Simulation summary

## aqueous cleavage of the Ge-O bond of GeH2(GeH3)-OH (a cluster model of germanium) by water, model with 3 extra explicit waters, reacting associatively in pure water
B3LYP-D4/C-PCM results
remark: this method missed its lab check
Gibbs free energy rise ΔG (25 °C, between the two barrier-defining points of ωB97M-V): 92.9 kJ/mol

## the aqueous cleavage of the Si-O bond of Si(CH3)(OH)2-OSiH3 (a cluster model of a low-k organosilicate) by OH⁻, 6 further explicit waters, etchant at 1 mol/L, associative path
B3LYP-D4/C-PCM results
remark: this method missed its lab check
Gibbs free energy rise ΔG (25 °C, between the two barrier-defining points of ωB97M-V): 76.3 kJ/mol

## the aqueous cleavage of the Si-Ge bond of Si(SiH3)2(OH)-GeH3 (a cluster model of SiGe) by F⁻, 3 further explicit waters, etchant at 1 mol/L, associative path
B3LYP-D4/C-PCM results
remark: this method missed its lab check; a lower path may exist; ωB97M-V's barriers for Ge and SiGe are far above those from measured etch rates
Gibbs free energy rise ΔG (25 °C, between the two barrier-defining points of ωB97M-V): 59.4 kJ/mol

## acid hydrolysis of the Al–As bond in the AlAs cluster model Al(OH)₂(H₂O)-AsH₂ by aqueous H₃O⁺, extra explicit H2O: 3, etchant: 1 mol/L, reaction type: hydrolysis
B3LYP-D4/C-PCM results
remark: this method missed its lab check; the metal has fewer neighbors than in many solids, so may react far more easily than its film; the metal may hold too few waters; ωB97M-V's barriers on metals are below measured ones
Gibbs free energy rise ΔG (25 °C, between the two barrier-defining points of ωB97M-V): 71.4 kJ/mol

## HF₂⁻-mediated Si–N bond breaking in the Si(OH)₃-NH₂ cluster model of silicon nitride in water, no additional explicit waters, 1 M etchant, associative pathway
B3LYP-D4/C-PCM results
remark: this method missed its lab check; with so few waters the barrier may be far off; ωB97M-V's Si-N barriers are far below those from measured etch rates
Gibbs free energy rise ΔG (25 °C, between the two barrier-defining points of ωB97M-V): 73.2 kJ/mol

## the aqueous cleavage of the Ge-O bond of Ge(OH)3-OGe(OH)3 (a cluster model of GeO2) by HF, 4 further explicit waters, etchant at 1 mol/L, associative path
B3LYP-D4/C-PCM results
remark: this method missed its lab check
Gibbs free energy rise ΔG (25 °C, between the two barrier-defining points of ωB97M-V): 34.4 kJ/mol

## the aqueous cleavage of the In-O bond of In(OH)2(H2O)-OIn(OH)2(H2O) (a cluster model of In2O3) by water, 3 further explicit waters, in pure water, hydrolysis
B3LYP-D4/C-PCM results
remark: this method missed its lab check; the metal has fewer neighbors than in many solids, so may react far more easily than its film; the metal may hold too few waters; ωB97M-V's barriers on metals are below measured ones; forms with a further bridge, which can be much lower, were left out
Gibbs free energy rise ΔG (25 °C, between the two barrier-defining points of ωB97M-V): 27.5 kJ/mol

## aqueous Si–N bond breaking in Si(OH)₃–NHSi(OH)₃ (model cluster for silicon nitride) by the HO₂⁻ ion without breaking its O–O bond, 3 added explicit waters, c(etchant) = 1 mol/L, along the associative path
B3LYP-D4/C-PCM results
remark: this method missed its lab check; ωB97M-V's Si-N barriers are far below those from measured etch rates
Gibbs free energy rise ΔG (25 °C, between the two barrier-defining points of ωB97M-V): 65.7 kJ/mol

## aqueous cleavage of the Si-C bond of SiF3-C≡CH (a cluster model of a low-k film, as made or after a plasma) by acid hydrolysis with H3O⁺, 3 added explicit waters, c(etchant) = 1 mol/L, along the associative path
B3LYP-D4/C-PCM results
remark: this method missed its lab check; probably too high, as the hydronium must stay beside the bond
Gibbs free energy rise ΔG (25 °C, between the two barrier-defining points of ωB97M-V): 127.7 kJ/mol

## the aqueous oxidation of the Si-H bond of Si(SiH3)F2-H (a cluster model of silicon) by ClO⁻, 3 further explicit waters, etchant at 1 mol/L, multistep oxidation
B3LYP-D4/C-PCM results
remark: this method missed its lab check; only the oxidant's O transfer was searched, and its Cl transfer may be much faster
Gibbs free energy rise ΔG (25 °C, between the two barrier-defining points of ωB97M-V): 32.6 kJ/mol

## aqueous cleavage of the Si-Si bond of Si(NH2)3-SiH3 (a cluster model of silicon-rich nitride) by F⁻, 3 added explicit waters, c(etchant) = 1 mol/L, along the associative path
B3LYP-D4/C-PCM results
remark: this method missed its lab check
Gibbs free energy rise ΔG (25 °C, between the two barrier-defining points of ωB97M-V): 66.9 kJ/mol

## acid hydrolysis of the Sn–O bond in the SnO cluster model Sn(OH)-OSnOH by aqueous H₃O⁺, extra explicit H2O: 3, etchant: 1 mol/L, reaction type: hydrolysis
B3LYP-D4/C-PCM results
remark: this method missed its lab check; rough, as its top isn't a saddle; the metal has fewer neighbors than in many solids, so may react far more easily than its film; the metal may hold too few waters; ωB97M-V's barriers on metals are below measured ones; forms with a further bridge, which can be much lower, were left out
Gibbs free energy rise ΔG (25 °C, between the two barrier-defining points of ωB97M-V): 44.3 kJ/mol

## etch reaction of SiH(OH)₂-SiH₃ with NH₄⁺/F⁻ (silicon cluster model, Si-Si bond breaking, aqueous), 1 M pre-complexed etchant, +3 explicit H2O, associative route
B3LYP-D4/C-PCM results
remark: this method missed its lab check
Gibbs free energy rise ΔG (25 °C, between the two barrier-defining points of ωB97M-V): 66.6 kJ/mol

## H₂O₂/HCl oxidation of the Ge-Ge bond in GeH(GeH₃)(OH)-GeH₃, a cluster model of germanium, in water, 1 mol dm⁻³ preassociated etchant, 3 further water molecules treated explicitly, oxidation in more than one elementary step
B3LYP-D4/C-PCM results
remark: this method missed its lab check; ωB97M-V's barriers for Ge and SiGe are far above those from measured etch rates
Gibbs free energy rise ΔG (25 °C, between the two barrier-defining points of ωB97M-V): 100.2 kJ/mol

## H₃PO₄-mediated Ga–N bond scission in aqueous [Ga(OH)₃–NH₂]⁻ (cluster model for GaN in alkaline media), plus 3 explicit H2O, etchant conc. 1 M, route beginning with attachment of the incoming group to the metal
B3LYP-D4/C-PCM results
remark: this method missed its lab check; the metal has fewer neighbors than in many solids, so may react far more easily than its film; the metal may hold too few waters; ωB97M-V's barriers on metals are below measured ones
Gibbs free energy rise ΔG (25 °C, between the two barrier-defining points of ωB97M-V): 38.1 kJ/mol

## aqueous cleavage of the Si-O bond of Si-OH at a bridgehead of the cage Si(OSiH2O)3SiH (a cluster model of SiO2) by acid hydrolysis with H3O⁺, 3 added explicit waters, c(etchant) = 1 mol/L, along the associative path
B3LYP-D4/C-PCM results
remark: this method missed its lab check; probably too high, as the hydronium must stay beside the bond
Gibbs free energy rise ΔG (25 °C, between the two barrier-defining points of ωB97M-V): 90.5 kJ/mol

## the aqueous cleavage of the Sc-O bond of Sc(OH)2(H2O)-OSc(OH)2(H2O) (a cluster model of Sc2O3) by HF with H3O⁺, 3 further explicit waters, etchant at 1 mol/L, its parts already together, a path on which the metal first binds the new group
B3LYP-D4/C-PCM results
remark: this method missed its lab check; the metal has fewer neighbors than in many solids, so may react far more easily than its film; the metal may hold too few waters; ωB97M-V's barriers on metals are below measured ones; forms with a further bridge, which can be much lower, were left out
Gibbs free energy rise ΔG (25 °C, between the two barrier-defining points of ωB97M-V): 54.7 kJ/mol

## cleavage of the Si–N bond by HF in water for the SiF₃-NHSi(CH₃)₃ cluster model of SiCN, 3 added explicit waters, c(etchant) = 1 mol/L, along the associative path
B3LYP-D4/C-PCM results
remark: this method missed its lab check; ωB97M-V's Si-N barriers are far below those from measured etch rates
Gibbs free energy rise ΔG (25 °C, between the two barrier-defining points of ωB97M-V): 65.3 kJ/mol

## rupture of the Si–O bond of Si(OH)₃-OB(OH)₂ (a molecular model of borosilicate glass) by the H₂F₃⁻ anion in water, 3 added explicit waters, c(etchant) = 1 mol/L, along the associative path
B3LYP-D4/C-PCM results
remark: this method missed its lab check
Gibbs free energy rise ΔG (25 °C, between the two barrier-defining points of ωB97M-V): 41.0 kJ/mol

## the aqueous cleavage of the Si-Si bond of SiH2-SiH2 in the ring SiH2(SiH2)4 (a cluster model of amorphous silicon) by OH⁻, 3 further explicit waters, etchant at 1 mol/L, associative path
B3LYP-D4/C-PCM results
remark: this method missed its lab check
Gibbs free energy rise ΔG (25 °C, between the two barrier-defining points of ωB97M-V): 79.3 kJ/mol

## breaking of the W-O bond in a cluster model of WO₃, WO₂(OH)-OWO₂OH, on reaction with F⁻ in the aqueous phase, no additional explicit H2O molecules, 1 mol/L etchant, path in which the incoming group first binds to the metal
B3LYP-D4/C-PCM results
remark: this method missed its lab check; the metal has fewer neighbors than in many solids, so may react far more easily than its film; the metal may hold too few waters; with so few waters the barrier may be far off; ωB97M-V's barriers on metals are below measured ones; forms with a further bridge, which can be much lower, were left out
Gibbs free energy rise ΔG (25 °C, between the two barrier-defining points of ωB97M-V): 30.2 kJ/mol

## the aqueous oxidation of the Ge-Ge bond of Ge(GeH3)3-GeH3 (a cluster model of germanium) by H2O2, 3 further explicit waters, etchant at 1 mol/L, one-step oxidation
B3LYP-D4/C-PCM results
remark: this method missed its lab check; ωB97M-V's barriers for Ge and SiGe are far above those from measured etch rates
Gibbs free energy rise ΔG (25 °C, between the two barrier-defining points of ωB97M-V): 166.5 kJ/mol

## NH₂O⁻-mediated Si–N bond breaking in the Si(NH₂)₂F-NHSiH₃ cluster model of silicon nitride in water, 3 added explicit waters, c(etchant) = 1 mol/L, along the associative path
B3LYP-D4/C-PCM results
remark: this method missed its lab check; ωB97M-V's Si-N barriers are far below those from measured etch rates
Gibbs free energy rise ΔG (25 °C, between the two barrier-defining points of ωB97M-V): 48.5 kJ/mol

## Ge-Ge bond of the germanium cluster model GeH(GeH₃)(OH)-GeH₃ undergoing oxidation by peroxyacetic acid plus HF in aqueous solution, 1 mol dm⁻³ preassociated etchant, 3 further water molecules treated explicitly, oxidation in more than one elementary step
B3LYP-D4/C-PCM results
remark: this method missed its lab check; B3LYP-D4 and ωB97M-V disagree, so the saddle may be misplaced; ωB97M-V's barriers for Ge and SiGe are far above those from measured etch rates
Gibbs free energy rise ΔG (25 °C, between the two barrier-defining points of ωB97M-V): 75.6 kJ/mol